rSCAN predicts that the (112̄0) surface of trigonal Sn₂AuNi in P3̄m1 (8.3 Å thin film) has an electron work function of 4.69 eV.